{"compound": "O-deficient site (V_O) with added N close to the a-HfO2/a-Al2O3 interface", "system": "0.1 Å into the amorphous Al2O3 from interface 1", "method": "TASK", "remark": "one site in one model; includes a wider rearrangement of the stack; the same calculation in HSE06 missed its lab check", "ε(+1/-1) − E_VBM, a-HfO2 [eV]": 1.49}
{"compound": "V_O near the a-HfO2/a-SiO2 interface", "system": "0.8 Å into the amorphous SiO2 from interface 1", "method": "HISS", "remark": "one site in one model; a nearby site is lower; a lower state of another sort isn't counted; includes a wider rearrangement of the stack; an unsure charge correction; the same calculation in HSE06 missed its lab check", "ε(0/-2) − E_VBM, a-HfO2 [eV]": 6.14}
{"compound": "interstitial oxygen near the interface between amorphous HfO2 and the underlying amorphous InGaZn4O7", "system": "0.1 Å into the amorphous InGaZn4O7 from interface 2, bonded to 2 O at charge +2, bonded to 1 Ga + 1 Hf + 1 Zn at charge -2", "method": "hybrid DFT (HSE06)", "remark": "one site in one model; the glass itself may hold the carrier; this method missed its lab check", "ε(+1/0) − E_VBM, a-HfO2 [eV]": 1.74, "trap depth below the conduction band of amorphous HfO2, +1/0 transition [eV]": 3.81}
{"compound": "arsenic vacancy near the interface of (110)-oriented GaAs with HfO2", "system": "5.0 Å into the GaAs from interface 1, the upper (110) face of GaAs against HfO2, at a site bonded to 4 Ga", "method": "hybrid DFT (HSE06)", "remark": "one site in one model; a metastable level; this method missed its lab check", "ε(+1/0) − E_VBM, a-HfO2 [eV]": 4.22, "trap depth below the conduction band of amorphous HfO2, +1/0 transition [eV]": 1.34, "0/-1 trap level above the GaAs valence band edge [eV]": 0.71, "trap level (0/-1) below EC of GaAs [eV]": 0.54, "ε(0/-1) − E_VBM, a-HfO2 [eV]": 4.14, "trap depth below the conduction band of amorphous HfO2, 0/-1 transition [eV]": 1.42}